When an O atom (bonded to 3 In and 1 Ga; 2.47 Å from the defect) at interstitial H (charge +1; as a hydroxyl; nearest metals Ga at 2.5 Å, In at 2.5 Å, In at 2.6 Å, In at 2.6 Å and In at 3.1 Å) in amorphous indium gallium oxide with an atomic In:Ga ratio of 3:1 is calculated with r2SCAN meta-GGA (remark: not checked against measurements; a learned potential made the glass; without the cell's charged background, about 0.2 eV higher per unit of positive charge; with the core hole its sign may differ), the initial-state O 1s binding-energy shift (relative to its element's mean in the defect-free film) is 0.17 eV and the initial-state O 1s binding-energy shift (relative to the same atom without the defect) is 0.00 eV. We ran r2SCAN meta-GGA on an O atom (bonded to 1 In and 3 Zn; 3.01 Å from the defect) at an O vacancy holding two H (charge +2; as one H on metal and a hydroxyl; the missing O was bonded to 2 In and 2 Zn; nearest metals Zn at 1.9 Å, Zn at 1.9 Å, In at 2.6 Å, In at 2.9 Å and Zn at 3.3 Å) in amorphous indium zinc oxide with an atomic In:Zn ratio of 1:5 (remark: not checked against measurements; a learned potential made the glass; without the cell's charged background, about 0.2 eV higher per unit of positive charge; with the core hole its sign may differ) and found that its initial-state O 1s binding-energy shift (relative to its element's mean in the defect-free film) is 0.39 eV and its initial-state O 1s binding-energy shift (relative to the same atom without the defect) is -0.18 eV. We ran r2SCAN meta-GGA on an O atom (bonded to 3 In; 2.21 Å from the defect) at an O vacancy holding one H (charge +1; as H on metal; the missing O was bonded to 3 In; nearest metals In at 2.1 Å, In at 2.2 Å, In at 2.3 Å, In at 3.1 Å and In at 3.2 Å) in amorphous form of In2O3 (remark: not checked against measurements; a learned potential made the glass; without the cell's charged background, about 0.2 eV higher per unit of positive charge; with the core hole its sign may differ) and found that its initial-state O 1s binding-energy shift (relative to its element's mean in the defect-free film) is 0.05 eV and its initial-state O 1s binding-energy shift (relative to the same atom without the defect) is 0.10 eV. When an O atom (bonded to 2 In and 1 Ga; 3.36 Å from the defect) at an O vacancy holding one H (charge +1; as H on metal; the missing O was bonded to 1 In and 2 Ga; nearest metals Ga at 1.7 Å, Ga at 1.8 Å, In at 2.6 Å, Ga at 3.3 Å and In at 3.7 Å) in amorphous indium gallium oxide with an atomic In:Ga ratio of 1:5 is calculated with r2SCAN meta-GGA (remark: not checked against measurements; a learned potential made the glass; without the cell's charged background, about 0.2 eV higher per unit of positive charge; with the core hole its sign may differ), the initial-state O 1s binding-energy shift (relative to its element's mean in the defect-free film) is -0.41 eV and the initial-state O 1s binding-energy shift (relative to the same atom without the defect) is 0.05 eV. When an O atom (bonded to 3 In; 2.42 Å from the defect) at an O vacancy (charge 0; the missing O was bonded to 4 In; nearest metals In at 1.8 Å, In at 2.0 Å, In at 2.4 Å, In at 2.7 Å and In at 3.6 Å) in In-Ga-Zn oxide (amorphous, 4:1:1 metal atomic ratio) is calculated with r2SCAN meta-GGA (remark: not checked against measurements; a learned potential made the glass; it may ionize in a larger cell; with the core hole its sign may differ), the initial-state O 1s binding-energy shift (relative to its element's mean in the defect-free film) is -0.19 eV and the initial-state O 1s binding-energy shift (relative to the same atom without the defect) is 0.27 eV. When an O atom (bonded to 2 In and 2 Zn; 3.47 Å from the defect) at interstitial H (charge -1; as a hydroxyl; nearest metals Zn at 2.5 Å, Zn at 2.6 Å, Zn at 2.7 Å, In at 2.9 Å and Zn at 3.2 Å) in amorphous In-Zn oxide (In:Zn = 1:1) is calculated with r2SCAN meta-GGA (remark: not checked against measurements; a learned potential made the glass; it may ionize in a larger cell; metals trap two of the electrons, and in HSE06 such forms are almost never as stable as charge +1; without the cell's charged background, about 0.2 eV higher per unit of positive charge; with the core hole its sign may differ), the initial-state O 1s binding-energy shift (relative to its element's mean in the defect-free film) is -0.18 eV and the initial-state O 1s binding-energy shift (relative to the same atom without the defect) is 0.02 eV. When an O atom (neighbours Ga at 1.91 Å (which has 4 O), Ga at 2.02 Å (5 O), Zn at 2.24 Å (4 O), In at 2.26 Å (6 O); 2.18 Å from the defect) at an O vacancy holding one H (charge +1; as H on metal; the missing O was bonded to 2 Ga and 2 Zn; nearest metals Zn at 1.7 Å, Ga at 1.9 Å, Ga at 2.3 Å, Zn at 2.4 Å and Ga at 3.4 Å) in In-Ga-Zn oxide (amorphous, 1:3:2 metal atomic ratio) is calculated with r2SCAN meta-GGA (remark: not checked against measurements; a learned potential made the glass; without the cell's charged background, about 0.2 eV higher per unit of positive charge; with the core hole its sign may differ), the initial-state O 1s binding-energy shift (relative to its element's mean in the defect-free film) is 0.02 eV and the initial-state O 1s binding-energy shift (relative to the same atom without the defect) is 0.43 eV. When an O atom (bonded to 4 Ga; 2.57 Å from the defect) at interstitial H (charge -1; as H on metal; nearest metals Ga at 1.7 Å, Ga at 1.8 Å, Zn at 2.7 Å, Zn at 3.0 Å and Ga at 3.1 Å) in amorphous Ga-Zn oxide (Ga:Zn = 2:1) is calculated with r2SCAN meta-GGA (remark: not checked against measurements; a learned potential made the glass; usually not the lowest form at this charge; without the cell's charged background, about 0.2 eV higher per unit of positive charge; with the core hole its sign may differ), the initial-state O 1s binding-energy shift (relative to its element's mean in the defect-free film) is -0.42 eV and the initial-state O 1s binding-energy shift (relative to the same atom without the defect) is -0.07 eV. When an O atom (bonded to 2 Ga and 1 Zn; 2.72 Å from the defect) at an O vacancy (charge 0; the missing O was bonded to 1 Ga and 3 Zn; nearest metals Zn at 1.6 Å, Ga at 1.7 Å, Zn at 2.3 Å, Zn at 2.5 Å and In at 3.2 Å) in In-Ga-Zn oxide (amorphous, 3:2:1 metal atomic ratio) is calculated with r2SCAN meta-GGA (remark: not checked against measurements; a learned potential made the glass; with the core hole its sign may differ), the initial-state O 1s binding-energy shift (relative to its element's mean in the defect-free film) is 0.28 eV and the initial-state O 1s binding-energy shift (relative to the same atom without the defect) is -0.01 eV. We ran r2SCAN meta-GGA on an O atom (bonded to 3 In; 1.90 Å from the defect) at interstitial H (charge -1; as a hydroxyl; nearest metals Ga at 2.5 Å, In at 2.7 Å, In at 2.8 Å, In at 3.0 Å and In at 3.1 Å) in amorphous indium gallium oxide with an atomic In:Ga ratio of 2:1 (remark: not checked against measurements; a learned potential made the glass; it may ionize in a larger cell; metals trap two of the electrons, and in HSE06 such forms are almost never as stable as charge +1; includes a lasting rearrangement of the glass; without the cell's charged background, about 0.2 eV higher per unit of positive charge; with the core hole its sign may differ) and found that its initial-state O 1s binding-energy shift (relative to its element's mean in the defect-free film) is -0.14 eV and its initial-state O 1s binding-energy shift (relative to the same atom without the defect) is 0.11 eV. We ran r2SCAN meta-GGA on an O atom (bonded to 3 In; 3.79 Å from the defect) at interstitial H (charge -1; as a hydroxyl; nearest metals In at 2.7 Å, In at 2.7 Å, In at 2.7 Å, In at 2.8 Å and Ga at 3.1 Å) in In-Ga-Zn oxide (amorphous, 3:1:1 metal atomic ratio) (remark: not checked against measurements; a learned potential made the glass; metals trap two of the electrons, and in HSE06 such forms are almost never as stable as charge +1; includes a lasting rearrangement of the glass; without the cell's charged background, about 0.2 eV higher per unit of positive charge; with the core hole its sign may differ) and found that its initial-state O 1s binding-energy shift (relative to its element's mean in the defect-free film) is 0.10 eV and its initial-state O 1s binding-energy shift (relative to the same atom without the defect) is 0.05 eV. When an O atom (bonded to 2 Ga and 1 Zn; to 3 Ga and 1 Zn without the defect; 2.91 Å from the defect) at an O vacancy (charge 0; the missing O was bonded to 2 Ga and 1 Zn; nearest metals Zn at 1.6 Å, Ga at 1.7 Å, Ga at 1.7 Å, Ga at 3.2 Å and Ga at 3.7 Å) in amorphous gallium zinc oxide with an atomic Ga:Zn ratio of 5:1 is calculated with r2SCAN meta-GGA (remark: not checked against measurements; a learned potential made the glass; with the core hole its sign may differ), the initial-state O 1s binding-energy shift (relative to its element's mean in the defect-free film) is -0.29 eV and the initial-state O 1s binding-energy shift (relative to the same atom without the defect) is -0.24 eV.